{"compound": "Cs2SnGeBr6", "space_group": "Cm", "method": "r2SCAN+rVV10", "ρ_calc [g/cm^3]": 4.22, "energy relative to competing phases [meV per atom]": 21, "cohesive energy per atom [eV atom⁻¹]": 3.09}
{"compound": "hexagonal In3Pt2", "space_group": "P63/mmc, #194", "method": "r²SCAN", "ρ_calc [g/cm^3]": 11.37, "energy relative to competing phases [meV per atom]": 66, "cohesive energy per atom [eV atom⁻¹]": 4.26, "electronic density of states at the Fermi level N(E_F) [per eV per atom]": 0.48}
{"compound": "triclinic PCl6Br3", "space_group": "P1, #1", "method": "r2SCAN+D4", "ρ_calc [g/cm^3]": 2.54}
{"compound": "triclinic MoLa2Sr2O8", "space_group": "P-1, #2", "method": "r²SCAN", "ρ_calc [g/cm^3]": 5.98, "cohesive energy per atom [eV atom⁻¹]": 6.16}
{"compound": "Sc6WO12", "space_group": "R-3", "method": "r²SCAN", "ρ_calc [g/cm^3]": 4.98, "energy relative to competing phases [meV per atom]": -14, "cohesive energy per atom [eV atom⁻¹]": 7.05}
{"compound": "Pb5I2F8", "space_group": "R3m", "method": "r2SCAN+rVV10", "ρ_calc [g/cm^3]": 8.03, "energy relative to competing phases [meV per atom]": 48, "cohesive energy per atom [eV atom⁻¹]": 3.89}
{"compound": "tetragonal Pt2MnHf", "space_group": "I4/mmm, #139", "method": "r²SCAN", "ρ_calc [g/cm^3]": 15.91, "energy relative to competing phases [meV per atom]": 53, "cohesive energy per atom [eV atom⁻¹]": 6.18, "electronic density of states at the Fermi level N(E_F) [per eV per atom]": 0.26}
{"compound": "cubic BeSO4", "space_group": "I-43d, #220", "method": "r²SCAN", "ρ_calc [g/cm^3]": 2.38, "energy relative to competing phases [meV per atom]": 28, "cohesive energy per atom [eV atom⁻¹]": 4.97, "experimental value": "BeSO4 (tetragonal, I-4): density = 2.443 g/cm³"}
{"compound": "monoclinic Hf2Br3Cl3", "space_group": "Cm, #8", "method": "r2SCAN+rVV10", "ρ_calc [g/cm^3]": 5.35, "energy relative to competing phases [meV per atom]": 43, "cohesive energy per atom [eV atom⁻¹]": 4.46}
{"compound": "orthorhombic NbCoLiO4", "space_group": "P212121, #19", "method": "r2SCAN+U", "ρ_calc [g/cm^3]": 4.74, "energy relative to competing phases [meV per atom]": 15}
{"compound": "rhombohedral MoMnCo2O6", "space_group": "R3, #146", "method": "r2SCAN+U", "ρ_calc [g/cm^3]": 5.58, "energy relative to competing phases [meV per atom]": 53}
{"compound": "trigonal Mn2Y3Li2Te8", "space_group": "P-3m1, #164", "method": "PBE", "ρ_calc [g/cm^3]": 5.03, "cohesive energy per atom [eV atom⁻¹]": 3.80, "electronic density of states at the Fermi level N(E_F) [per eV per atom]": 0.28}
{"compound": "tetragonal LuAsO4", "space_group": "I41/a, #88", "method": "r²SCAN", "ρ_calc [g/cm^3]": 7.76, "energy relative to competing phases [meV per atom]": 8, "cohesive energy per atom [eV atom⁻¹]": 5.67}
{"compound": "Ba2TiSnN4", "space_group": "P4/nmm", "method": "r²SCAN", "ρ_calc [g/cm^3]": 6.11, "energy relative to competing phases [meV per atom]": 86, "cohesive energy per atom [eV atom⁻¹]": 4.83}
{"compound": "SrPtSbF", "space_group": "P4/nmm", "method": "r²SCAN", "ρ_calc [g/cm^3]": 8.34, "energy relative to competing phases [meV per atom]": 106, "cohesive energy per atom [eV atom⁻¹]": 4.74, "electronic density of states at the Fermi level N(E_F) [per eV per atom]": 0.39}
{"compound": "KNiRhF6", "space_group": "F-43m", "method": "r2SCAN+U", "ρ_calc [g/cm^3]": 4.15, "energy relative to competing phases [meV per atom]": 46}
{"compound": "tetragonal Pd4Se3S", "space_group": "P42/nmc, #137", "method": "r²SCAN", "ρ_calc [g/cm^3]": 6.84, "energy relative to competing phases [meV per atom]": 35, "cohesive energy per atom [eV atom⁻¹]": 3.74}
{"compound": "monoclinic Mn2MgLiS4", "space_group": "Pc, #7", "method": "r²SCAN", "ρ_calc [g/cm^3]": 2.62, "cohesive energy per atom [eV atom⁻¹]": 3.88, "electronic density of states at the Fermi level N(E_F) [per eV per atom]": 0.42}
{"compound": "cubic YRbCs2F6", "space_group": "Fm-3m, #225", "method": "r²SCAN", "ρ_calc [g/cm^3]": 4.09, "energy relative to competing phases [meV per atom]": -2, "cohesive energy per atom [eV atom⁻¹]": 4.72}
{"compound": "BeFe(BF4)F3", "space_group": "P1", "method": "r2SCAN+U", "ρ_calc [g/cm^3]": 2.51, "energy relative to competing phases [meV per atom]": 44}
{"compound": "RbClO4", "space_group": "I-4", "method": "r2SCAN+rVV10", "ρ_calc [g/cm^3]": 3.27, "cohesive energy per atom [eV atom⁻¹]": 3.03, "experimental value": "RbClO4 (orthorhombic, Pnma): density = 3.014 g/cm³ (single crystal)"}
{"compound": "tetragonal OsSrKO4", "space_group": "P4/nmm, #129", "method": "r²SCAN", "ρ_calc [g/cm^3]": 6.38, "energy relative to competing phases [meV per atom]": -21, "cohesive energy per atom [eV atom⁻¹]": 5.12}
{"compound": "tetragonal InEu2NaS4", "space_group": "I-42m, #121", "method": "r2SCAN+rVV10", "ρ_calc [g/cm^3]": 5.32, "energy relative to competing phases [meV per atom]": 150, "cohesive energy per atom [eV atom⁻¹]": 4.27, "electronic density of states at the Fermi level N(E_F) [per eV per atom]": 0.09}
{"compound": "CsLiH2", "space_group": "P4/nmm", "method": "PBE", "ρ_calc [g/cm^3]": 3.11, "energy relative to competing phases [meV per atom]": 52, "cohesive energy per atom [eV atom⁻¹]": 1.95}